First-principles data

r2SCAN+rVV10 predicts that HfPdAgCd [F-43m] has a density of states within about 0.2 eV of the Fermi level of 0.602 states/eV per atom and a mean Fermi velocity of 4.928 10⁵ m/s. r2SCAN+rVV10 gives La2NiZn [Fm-3m] a density of states within about 0.2 eV of the Fermi level of 0.760 states/eV per atom and a mean Fermi velocity of 4.334 10⁵ m/s. TM predicts that Mg5Pt3 [Cmmm] has a density of states within about 0.2 eV of the Fermi level of 0.313 states/eV per atom. AM05 predicts that ZrNiGeSi [Pmn21] has a density of states within about 0.2 eV of the Fermi level of 0.276 states/eV per atom. rev-vdW-DF2 predicts that La2Rh4NiPdB2 [I4/mmm] (+3% uniaxial strain along [001], other dimensions held) has a density of states within about 0.2 eV of the Fermi level of 0.216 states/eV per atom. WC gives Hf3BN2 [Immm] (-2.25% biaxial strain in the (001) plane, other dimensions held) a density of states within about 0.2 eV of the Fermi level of 0.242 states/eV per atom. HSE gives Mg2Pd2Sn [Immm] (on the lattice of Mg2Pd2Ga) a density of states within about 0.2 eV of the Fermi level of 0.303 states/eV per atom. LDA predicts that Y2Hf2GeSi [P4mm] has a density of states within about 0.2 eV of the Fermi level of 0.861 states/eV per atom. r2SCAN+D3(BJ)-ATM gives ordered Zr0.5Ti0.5C [P4/mmm] a density of states within about 0.2 eV of the Fermi level of 0.136 states/eV per atom, a Drude plasma energy (mean over directions) of 3.349 eV, a Drude plasma energy (in the basal plane) of 3.319 eV, a Drude plasma energy (along c) of 3.409 eV, a resistivity times mean free path, ρλ (mean over directions) of 27.98 10⁻¹⁶ Ω m² and a resistivity times mean free path, ρλ (in the basal plane) of 28.79 10⁻¹⁶ Ω m². HISS gives TiNbGe [Pmm2] a density of states within about 0.2 eV of the Fermi level of 0.384 states/eV per atom. WC gives TaAl [P213] (on the lattice of TaSn) a density of states within about 0.2 eV of the Fermi level of 0.937 states/eV per atom. SOGGA predicts that SrLaO4 [Cm] (+0.75% biaxial strain in the (100) plane) (remark: doubtful: the average over energy may be far from the value at the Fermi level itself, and can even change the other way) has a density of states within about 0.2 eV of the Fermi level of 1.111 states/eV per atom.